Task: estimate the r²SCAN+rVV10 result for an Al atom (bonded to 3 H and N, and to 3 Ru of the surface) of intact adsorbed AlH3(NMe3) on Ru(0001), with a full layer of H in fcc hollows (coverage 0.99 per nm²).
Answer: shortest Al-H bond distance 1.59 angstrom, longest Al-H bond distance 1.79 angstrom, length of the Al–N bond 2.12 angstrom, shortest Al(adsorbate)–Ru(surface) bond length 2.59 angstrom, Al-Ru bond length to surface (max) 2.71 angstrom and perpendicular height above the outermost heavy atom of the adsorbate-free substrate 2.3 angstrom